DFT results

crystal; space group; method; result
rhombohedral CsTl2AcBr6; R3; r2SCAN with spin–orbit coupling; "valence-band spin splitting 5 meV; valence-band spin-splitting constant 0.13 eV Å; spin splitting Δ_CB 280 meV; spin-splitting strength α in the conduction band 1.1 eV Å"
LiBaUN3; P21/m; r2SCAN with spin–orbit coupling; "valence-band spin splitting 0.00 meV; valence-band spin-splitting constant 0.00 eV Å; spin splitting Δ_CB 0.00 meV; spin-splitting strength α in the conduction band 0.00 eV Å"
monoclinic Ac2SbH3; C2/m; r2SCAN with spin–orbit coupling; "valence-band spin splitting 0.00 meV; valence-band spin-splitting constant 0.00 eV Å; spin splitting Δ_CB 0.00 meV; spin-splitting strength α in the conduction band 0.00 eV Å"
orthorhombic silicon(IV) oxide; Pnnm; r2SCAN with spin–orbit coupling; "valence-band spin splitting 0.00 meV; valence-band spin-splitting constant 0.00 eV Å; spin splitting Δ_CB 0.00 meV; spin-splitting strength α in the conduction band 0.00 eV Å"
tetragonal Fr3BeH5; I4/mcm; r2SCAN with spin–orbit coupling; "valence-band spin splitting 0.00 meV; valence-band spin-splitting constant 0.00 eV Å; spin splitting Δ_CB 0.00 meV; spin-splitting strength α in the conduction band 0.00 eV Å"
SrSeO3; P1; r2SCAN with spin–orbit coupling; "valence-band spin splitting 3 meV; spin splitting Δ_CB 0.00 meV"
monoclinic C6H15NO4; C2; r2SCAN with spin–orbit coupling; "valence-band spin splitting 1 meV; spin splitting Δ_CB 0.00 meV"
triclinic Ca2La2MgTi3O12; P1; r2SCAN with spin–orbit coupling; "valence-band spin splitting 0.00 meV; spin splitting Δ_CB 0.00 meV"